formula; case; functional; remark; activation barrier from reactants adsorbed at infinite separation [eV]
C2H4* + O* → CH2CH* + OH* on Ru(0001); -; RPBE//rev-vdW-DF2; -; 1.43
the reaction BH3* + Cl* → BH2* + HCl* on Mo(110) precovered with 5.3 Cl per nm²; 1.12 nm² cell; optB88-vdW//rev-vdW-DF2; "the same calculation in rev-vdW-DF2 missed its lab check on clean surfaces' barriers; the layer rearranges into a higher form than its reference, and a lower one may exist"; 2.11
CCH2CHC* + O* → CCHCHC* + OH* on Ir(211); -; r²SCAN+rVV10//rev-vdW-DF2; the same calculation in rev-vdW-DF2 missed its lab check; 1.26
the reaction NH* + O* → OH* + N* on Rh(111); -; optB88-vdW//rev-vdW-DF2; the same calculation in rev-vdW-DF2 missed its lab check; 1.60